Calculated properties

ordered PtCd0.5Zn0.5 in #123, cell and coordinates from the r²SCAN meta-GGA / PBEsol + Boltzmann transport with a constant mean free path (remark: the same calculation in r2SCAN missed its lab check) / apparent carrier density from the size of the mean Hall coefficient at 295 K 4.25 ×10²² cm⁻³ / Hall mobility at 295 K per nm of mean free path 1.26 cm²/(V s)
OH-terminated amorphous SiO2 (4.1 OH nm⁻²), reaction O-H* + Ru(EtCp)2 → O-Ru(EtCp)* + EtCpH (Ru(EtCp)2 = bis(ethylcyclopentadienyl)ruthenium) at a full inhibitor layer of acetic acid (bound by AcOH + OH* → C2H3O2* + H2O; 3.4 per nm²), less one molecule per cell,, A = 1.45 nm², P = 10 Pa / transition-state theory on r2SCAN+rVV10 (remark: not checked against measurements; one patch of a glass that a learned potential made; the slab has a lower form; with estimated vibrations) / Arrhenius activation energy of the reaction from the adsorbed state (250 °C) 2.02 eV / log10 of the prefactor of the reaction from the adsorbed state in s⁻¹ (250 °C) 11.1 / log10 of the rate constant of the reaction from the adsorbed state in s⁻¹ (250 °C) -8.4 / log10 of the reverse rate constant in s⁻¹ (250 °C) 5.5 / Arrhenius activation energy of desorption of the gaseous product (250 °C) 1.21 eV / log10 of the prefactor of desorption of the gaseous product in s⁻¹ (250 °C) 17.7
AlHCp adsorbed on Al/Co-terminated CoAl(110) / RPBE//rev-vdW-DF2 (remark: the same calculation in rev-vdW-DF2 missed its lab check) / formation energy (against Al(s), CH4(g) and H2(g)) 5.48 eV
the reaction CH3CH2OH* → CH3CHOH* + H* on Mo(110) precovered with 5.3 Br per nm², 1.12 nm² cell / optB88-vdW//rev-vdW-DF2 (remark: the same calculation in rev-vdW-DF2 missed its lab check on clean surfaces' barriers; the barrier may be too high, as the path starts above the reactants' lowest state; the layer rearranges into a higher form than its reference, and a lower one may exist; any barrier to entering the layer is left out) / energy of the transition state relative to the gas-phase reactant 0.14 eV
W in #229, interstitial B / RPBE (remark: not checked against measurements) / formation energy relative to that of B's most stable site 0.00 eV
unsupported ultrathin film of rutile-phase TiO2 (P42/mnm) consisting of 4 cation planes parallel to (110), 2×1 supercell, 2 × (O adsorbed as peroxide) per 38 Å² cell on each surface / HSE06 on r2SCAN+rVV10 geometries (remark: not checked against measurements) / surface energy (mean of both faces, relative to the crystal and free O2 at 0 K) 1.50 J/m2 / energy change from the bare film (per O added as a peroxide, taking up O2, negative if favorable) 1.217 eV / magnitude of the difference between its faces' vacuum levels 0.00 eV / change in ionisation energy from the bare film (from the bulk band edge, mean of both faces) 0.31 eV
zinc blende GaN with Ca on 4.17% of the cation sites and Hf on 4.17% of the cation sites, stress-free, one quasi-random Ga44Ca2Hf2N48 cell / r2SCAN+rVV10 / effective coordination number of Ga 4.0 / mean bond length of Ga 1.950 Å / effective coordination number of Hf 4.0 / mean bond length of Hf 2.037 Å / effective coordination number of Ca 4.0 / mean bond length of Ca 2.226 Å
interstitial Li at the 180° domain wall on (010) in polar orthorhombic (Pca21) Hf0.5Zr0.5O2, for a defect in the +1 charge state at (0, 0, 0.5) of the nonpolar parent cell, one per 53 Å² of wall, cation layers alternating along c, tetragonal distortion inverted, polar layers in registry, Pbca-like wall advancing as O moves through the cation plane / PBEsol on r2SCAN+rVV10 geometries (remark: not checked against measurements) / barrier for the same area of wall without the defect 0.729 eV
adsorbate-free Cu (111) facet, surface Cu atom (bonded to 9 Cu, and to Br and Ti of the adsorbate; 0.1 Å above the adsorbate-free surface's top heavy atom; one of 2 alike) beside intact adsorbed TiBr4, surface coverage 1.14 nm⁻² / r2SCAN ΔSCF on r2SCAN+rVV10 geometries (remark: its lab check passed, but had no case like this) / core-level Cu 2p3/2 binding energy (from the Fermi level, calibrated to one measured line) 932.65 eV / core-level Cu 2p3/2 binding-energy shift (relative to the substrate's own line) -0.16 eV / initial-state part of the Cu 2p3/2 shift (relative to the substrate's own line) -0.20 eV / final-state (screening) part of the Cu 2p3/2 shift (relative to the substrate's own line) 0.04 eV
gas-phase reaction Hf(CH3O)3Cp + cyclo[NHSiH2NHSiH2] → Hf(cyclo[NSiH2NHSiH2])(CH3O)2Cp + CH3OH, second reactant: a molecular model of a silazane ring of two Si; surface modeled: silicon nitride / ωB97X-D3(BJ) (remark: a structure keeps a stray imaginary mode) / activation entropy at 298 K and 1 bar (from separated reactants, singlet path) -207.5 J/(mol K) / zero-point contribution to the activation enthalpy (from separated reactants, singlet path) 0.1 kJ/mol
wurtzite AlN with Ga on 4.17% of the cation sites and Y on 4.17% of the cation sites, stress-free, one quasi-random Al44Ga2Y2N48 cell / r²SCAN / static permittivity perpendicular to c (at fixed strain) 8.21 / static permittivity along c (at fixed strain) 9.69
β-Si3N4(0001) slab terminated by 6.0 NH2 and 6.0 NH per square nanometer of surface, surface N atom (bonded to H and Si, and to B of the adsorbate; donating an H bond to N; level with the adsorbate-free surface's top heavy atom) beside the adsorbed product of the step N-H* + BCl3 → N-BCl2* + HCl, surface coverage 0.67 nm⁻² / r2SCAN+rVV10 (remark: the product may have lower forms) / bond length N-H 1.03 Å / bond length N-Si 1.75 Å / bond length N-B (to the adsorbate) 1.38 Å / hydrogen-bond length from H to its acceptor (donated to N) 1.83 Å
H_O (one H on an O site) in amorphous In2O3, +1 charge state, H–In bond lengths 1.85 Å and 2.02 Å, shortest H···O distance 2.58 Å / r²SCAN (remark: a learned potential made the glass; this method's wavenumbers just missed their lab check) / highest harmonic wavenumber of H 1575 cm-1 / Bader charge of H -0.47 e
gaseous SiCl2BrI⁺, doublet, cation of: bromodichloroiodosilane / ωB97X-D3(BJ) / Hirshfeld charge on the Si atom 0.35 e / Hirshfeld charge on each Cl atom 0.03 e / Hirshfeld charge on the Br atom 0.16 e / Hirshfeld charge on the I atom 0.42 e / Hirshfeld spin population on the Si atom 0.01 / Hirshfeld spin population on each Cl atom 0.00
polar orthorhombic Hf0.5Zr0.5O2 (space group Pca2_1) with 12.5% of the cations replaced by Al and 6.25% of the anions replaced by F, fully relaxed, one Hf14Zr14Al4O60F4 special quasirandom structure (SQS), single-domain, x_1 along the long axis and x_3 along P, with P referenced to fluorite / HSE (remark: not checked against measurements; a more distorted form of the stress-free polar phase is lower) / elastic constant C11 221 GPa / elastic constant C22 369 GPa / elastic constant C33 356 GPa / elastic constant C23 119 GPa / elastic constant C13 39 GPa / elastic constant C12 95 GPa
layered hexagonal (held flat) Zn0.67Mg0.33O with Be on 8.33% of the cation sites, stress-free, one quasi-random Zn28Mg16Be4O48 cell / GGA-PBEsol (remark: not checked against measurements) / lattice constant a 3.375 Å / lattice constant c 4.414 Å
gas-phase ligand-exchange reaction MoO2I2 + AlH3 → MoH(O)2I + AlH2I / PBE0-D3(BJ)//ωB97X-D3(BJ) (remark: not checked against measurements) / reaction enthalpy at 298 K -15.9 kJ/mol
non-crystalline InGaZnO4, In atom (bonded to 6 O at 2.10 to 2.27 Å), pristine, quenched model 8 / LAK on r2SCAN geometries (remark: such values missed their lab check, which had only other elements; a learned potential made the glass; the sign means little, as η is near 1) / quadrupole coupling C_Q of ¹¹⁵In -146 MHz
β-Ga2O3, Li on the Ga site, 6-fold O-coordinated Ga site, mean distance 2.00 Å, total magnetic moment 1 μB for q = -1 and 0 μB for q = -2, metastable configuration for q = -1 / HISS (remark: the host also self-traps holes; such values missed their lab check) / vertical emission energy if radiative (hole capture at charge -2) 0.69 eV / vertical photoionization energy (hole release from charge -1) 3.35 eV
aqueous species Ag(C3H4N2)(H2O)2⁺, trigonal planar, singlet, ligand bound by 1 ring N, protonated at ring N; ligand, in any protonation state: pyrazole / B3LYP-D4/C-PCM with 12 explicit outer waters / mean bond length from Ag to the ligand's ring N 2.162 Å / mean bond length from Ag to water 2.380 Å / number of hydrogen bonds donated to the outer waters 5 / number of hydrogen bonds accepted from the outer waters 2
the reaction SiHOC(CH3)(CHC(CH3)(O))* → acac* + SiH* on Si-terminated CoSi2(111), acac: acetylacetonate / optB88-vdW//rev-vdW-DF2 (remark: not checked against measurements) / reaction energy (each species adsorbed separately) 0.44 eV
Zr2Al3 in #43, after r2SCAN structural relaxation, unit cell with c < a < b / LAK / ballistic conductance per area (across the (111) plane) 0.430 ×10¹⁵ S/m²
amorphous In-Ga-Zn oxide (In:Ga:Zn = 1:3:6), Zn atom (bonded to 4 O at 1.94 to 2.09 Å), defect-free, quenched sample 4 / r2SCAN with semicore states (remark: such values missed their lab check; a learned potential made the glass) / quadrupole coupling C_Q of ⁶⁷Zn 17.0 MHz
isolated neutral F–Lu atom pair, head-on impact, CM-frame energies, lowest electronic state obtained / scalar-relativistic PBE0 (remark: not checked against measurements) / distance of closest approach (at 1000 eV) 0.488 Å / distance of closest approach (at 3000 eV) 0.334 Å
diamond cubic Si, interstitial B, charge 0, spin 1/2, about Cs symmetry, nucleus: Si with 4 Si at 2.32 to 2.38 Å, 4.58 Å from the atom with the most spin / HSE (remark: this charge is never the stable one; rough, as it's sensitive to the k-mesh; the isotropic part lacks core polarization) / isotropic ²⁹Si hyperfine coupling a -3.43 MHz / axial ²⁹Si hyperfine coupling b (A∥ = a + 2b) -2.83 MHz
gas-phase ion-pair formation e⁻ + NHiPr → MeCH=NH⁺ + CH3⁻ + e⁻, parent molecule: isopropylaminyl radical / PBE0-D3(BJ)//ωB97X-D3(BJ) (remark: not checked against measurements) / thermochemical threshold energy at 0 K 10.15 eV
native oxide of molybdenum, modeled as amorphous MoO3 with 4.1 OH per nm², reaction OH* + AcOH → OAc* + H2O (AcOH = acetic acid), slab cell with a surface area of 1.46 nm² / rev-vdW-DF2//r2SCAN+rVV10 (remark: r2SCAN+rVV10 missed its lab check on barriers; a lower path may exist; one patch of a glass that a learned potential made) / activation barrier (from the adsorbed state) 0.68 eV / transition-state energy (relative to the separated reactants) -0.36 eV
periclase (MgO), interstitial Al, q = +3, without phonon-carrier scattering / PBEsol (partly with r2SCAN force constants) + T-matrix and Boltzmann transport (remark: the same calculation in r2SCAN missed its lab check on dopants that give free carriers; the defect's scattering is probably a little low) / threshold defect concentration (lowering the lattice thermal conductivity at 300 K by 10%) 1.1e+19 cm⁻³ / threshold defect concentration (lowering the lattice thermal conductivity at 300 K by 50%) 1.4e+20 cm⁻³
amorphous In-Ga-Zn-O (In:Ga:Zn = 1:4:1), Ga atom (neighbours O at 1.83, 1.88, 1.89 and 2.00 Å; nearest metal Ga at 2.93 Å; 2.23 Å from the defect) at an O vacancy (charge +1; the missing O was bonded to 1 In and 2 Ga; nearest metals Ga at 1.7 Å, Ga at 2.2 Å, In at 2.5 Å, Ga at 3.1 Å and Ga at 3.4 Å) / HSE06 on r2SCAN geometries (remark: a learned potential made the glass; this form is never the stable one in HSE06) / net s spin on the atom (in its PAW sphere) 0.005 electrons / net p spin on the atom (in its PAW sphere) 0.011 electrons / net d spin on the atom (in its PAW sphere) 0.004 electrons
(11-26)[1-100] symmetric tilt grain boundary in hcp Ru / GGA-PBEsol (remark: the same calculation in r2SCAN missed its lab check) / grain boundary energy 2.030 J/m²
the gas-phase dissociative ionization e⁻ + MoCpMe → MoMe + Cp⁺ + 2 e⁻ / B2GP-PLYP-D3(BJ)//ωB97X-D3(BJ) (remark: not checked against measurements) / thermochemical threshold energy at 0 K 11.73 eV
SrTiO3 (perovskite), (001)-oriented film, in-plane lattice constants fixed to those of LaNiO3, space group I4cm / r2SCAN+rVV10 (remark: not checked against measurements) / share of O in the valence band edge 0.96 / share of Ti in the conduction band edge 0.95